r²SCAN gives PtB2S4O16 (space group P-1) a band gap E_g neglecting spin-orbit coupling (r2SCAN) of 2.92 eV.
r²SCAN gives K₃LaF₇ (space group Cm) a plasma energy of 1.05 eV, a root mean square (RMS) electron velocity on the Fermi surface of 2.38 ×10⁵ m/s, a ρ_0 × λ of 114 ×10⁻¹⁶ Ω m², a smallest intraband plasma frequency of 0.09 eV, a maximum plasma frequency of 1.82 eV and a resistivity scaling figure of merit ρλ for the best axis of 38.3 ×10⁻¹⁶ Ω m².
r2SCAN+rVV10 shifted to the HSE06 gap predicts that CsPt₂S₃ (space group R3̄m) has a RI at 589 nm (polarization ⊥ c) of 3.34 and a RI at 589 nm (along c) of 2.55.
r²SCAN gives Ni₇Al (space group Fm3̄m) a plasma energy of 5.22 eV, a root mean square (RMS) electron velocity on the Fermi surface of 3.28 ×10⁵ m/s, a ρ_0 × λ of 6.97 ×10⁻¹⁶ Ω m² and a current spin polarization of 10 %.
r²SCAN gives Rb₂HgPuO₆ (space group C2/m) a net spin moment of 0.20 μ_B/atom.
r2SCAN+rVV10 gives K₄SiS₄ (space group P4₂/nmc) a m*_DOS (electrons) of 0.41 m₀, a 300 K effective density of conduction-band states N_C of 6.5e+18 cm^-3, an energy of the next conduction band above the lowest one of 0.12 eV, a hole effective mass m_h* of 6.8 m₀, a density of states effective mass of holes of 6.8 m₀ and a N_v at 300 K of 4.5e+20 cm^-3.
r²SCAN predicts that Mg2GaAs (space group Cm) has a number of electrons in occupied 4p states per As atom of 5.0 and a DOS-weighted average of E − E_F over occupied As 4p states of -3.53 eV.
r2SCAN+U gives SrCeO₂I (space group Cmcm) a volume of 24.3 Å3/atom.
r2SCAN+U predicts that RbNiCrF₆ (space group P312) has a formation enthalpy of -2.83 eV atom⁻¹.
r2SCAN+rVV10 predicts that Y₃SnSe₂ (space group C2/c) has a Bader partial charge averaged over Y sites of 1.71 e, a Bader partial charge averaged over Sn sites of -2.00 e and a Bader partial charge averaged over Se sites of -1.57 e.
r2SCAN+rVV10 predicts that Ba₂GaGeTe₅ (space group Cmc2₁) has a DOS at the Fermi level of 0.36 per eV per atom.
r2SCAN+rVV10 predicts that C₂H₆TeSBr₄ (space group P1̄) has a m*_DOS (electrons) of 0.99 m₀, a 300 K effective density of conduction-band states N_C of 2.5e+19 cm^-3, an energy of the next conduction band above the lowest one of 0.08 eV, a hole effective mass m_h* of 2.1 m₀, a density of states effective mass of holes of 3.7 m₀ and a N_v at 300 K of 1.8e+20 cm^-3.
r²SCAN predicts that Tl₃Rh₃NpS₈ (space group R3̄m) has a mean Bader atomic volume of thallium of 28.2 Å^3, a mean Bader atomic volume of rhodium of 14.4 Å^3, a mean Bader atomic volume of neptunium of 18.3 Å^3 and a mean Bader atomic volume of sulfur of 22.9 Å^3.
r²SCAN gives TaNi2Ir (space group P4/mmm) a V_zz(Ta) of 6.60 ×10²¹ V/m², a tantalum electric field gradient (EFG) asymmetry parameter of 0.00, a Ta quadrupolar coupling magnitude of 506 MHz, a position of the highest-frequency peak in the tantalum NQR spectrum of 108 MHz, a V_zz(Ni) of 2.97 ×10²¹ V/m² and a nickel electric field gradient (EFG) asymmetry parameter of 0.66.
r²SCAN gives C14 Laves phase ScRe₂ an imaginary part of the interband dielectric function at 0.5 eV of 64, an imaginary part of the interband dielectric function at 0.75 eV of 56, an imaginary part of the interband dielectric function at 1 eV of 50, an imaginary part of the interband dielectric function at 1.25 eV of 44, an imaginary part of the interband dielectric function at 1.5 eV of 44 and an imaginary part of the interband dielectric function at 2 eV of 32.
r2SCAN+rVV10 gives Sc2Te (space group C2/m) a mean Bader atomic volume of scandium of 18.7 Å^3 and a mean Bader atomic volume of tellurium of 41.3 Å^3.